Calculated properties

Within rVV10, a neutral Br vacancy (site 1 of 3) in PbGe2Br6 (space group R-3m) (36-atom cell) (remark: doubtful: the moment doesn't fit the electron count, so bands are partly filled on this k-mesh) is found to have a net spin moment of the cell of 0.778 μB and a largest spin moment on one atom of 0.104 μB.